Relaxed structures from a DFT study of an adatom of S on free-standing monolayer MoS2 (2H) under 2% biaxial compression

They can include metastable forms and reference structures, such as a clean host or a free molecule. Learned potentials proposed many of the starting structures, and made any amorphous part.

A slab (Mo36S73, charge +1, net moment 1 μB), relaxed in HSE06:
109
Lattice="18.5239 0 0 -9.262 16.0422 0 0 0 19" pbc="T T F"
S -0.005 1.796 6.984
S 3.093 1.791 6.986
S 6.175 1.782 6.998
S 9.262 1.783 6.997
S 12.348 1.781 6.997
S 15.432 1.781 6.994
S -1.544 4.459 6.996
S 1.544 4.455 7
S 4.633 4.461 6.996
S 7.72 4.456 6.996
S 10.803 4.454 6.995
S 13.89 4.457 6.995
S -3.088 7.129 6.996
S 0 7.133 6.998
S 3.089 7.131 6.999
S 6.173 7.129 6.998
S 9.26 7.129 6.996
S 12.35 7.127 6.995
S -4.63 9.802 6.998
S -1.541 9.803 6.998
S 1.543 9.803 7.001
S 4.63 9.805 7.002
S 7.717 9.801 6.999
S 10.804 9.8 6.993
S -6.163 12.468 6.987
S -3.087 12.477 7.001
S 0 12.479 7.001
S 3.089 12.477 7.002
S 6.173 12.476 7.002
S 9.252 12.472 6.993
S -7.72 15.148 7.014
S 1.543 15.149 6.999
S 7.711 15.147 6.994
S -4.624 15.151 6.989
S -1.539 15.15 6.997
S 4.627 15.151 6.999
Mo 3.106 0.016 8.557
Mo 9.263 0.001 8.568
Mo 12.346 0 8.568
Mo 15.433 -0.001 8.566
Mo 18.504 0.024 8.558
Mo 1.543 2.664 8.563
Mo 4.628 2.679 8.565
Mo 7.718 2.674 8.566
Mo 10.805 2.673 8.566
Mo 13.892 2.675 8.565
Mo 16.978 2.673 8.563
Mo 3.089 5.347 8.567
Mo 6.177 5.346 8.567
Mo 9.263 5.347 8.566
Mo 12.346 5.346 8.565
Mo 15.435 5.346 8.565
Mo -0.001 5.351 8.566
Mo -4.631 8.02 8.566
Mo -1.546 8.02 8.568
Mo 1.544 8.019 8.569
Mo 4.632 8.022 8.57
Mo 7.716 8.019 8.568
Mo 10.806 8.019 8.564
Mo -3.085 10.692 8.568
Mo 0 10.696 8.57
Mo 3.086 10.694 8.571
Mo 6.176 10.694 8.571
Mo 9.263 10.692 8.566
Mo 12.346 10.693 8.564
Mo 10.813 13.337 8.56
Mo -4.636 13.371 8.566
Mo -1.545 13.371 8.569
Mo 1.544 13.368 8.571
Mo 4.633 13.371 8.572
Mo 7.717 13.368 8.572
Mo -3.084 16.036 8.566
S -0.006 1.789 10.137
S 3.092 1.783 10.136
S 6.174 1.782 10.133
S 9.261 1.785 10.137
S 12.349 1.784 10.136
S 15.433 1.783 10.135
S -1.545 4.457 10.134
S 1.543 4.45 10.133
S 4.632 4.459 10.137
S 7.72 4.455 10.136
S 10.804 4.455 10.136
S 13.891 4.457 10.135
S -3.09 7.128 10.136
S -0.001 7.13 10.138
S 3.088 7.128 10.139
S 6.175 7.128 10.138
S 9.262 7.129 10.135
S 12.349 7.128 10.134
S -4.633 9.802 10.134
S -1.543 9.802 10.139
S 1.542 9.801 10.14
S 4.631 9.804 10.141
S 7.721 9.8 10.138
S 10.805 9.798 10.136
S -6.171 12.469 10.138
S -3.091 12.478 10.136
S -0.002 12.479 10.139
S 3.088 12.477 10.141
S 6.174 12.477 10.142
S 9.263 12.472 10.138
S -7.731 15.136 10.093
S -4.631 15.156 10.136
S -1.541 15.152 10.139
S 1.542 15.151 10.139
S 4.628 15.155 10.139
S 7.716 15.157 10.137
S -7.746 15.119 12.016
